| Crystal | Space group | Method | Surface energy [J/m²] |
|---|---|---|---|
| Pd8Ge(301) | I4/mmm | r²SCAN | 1.38 |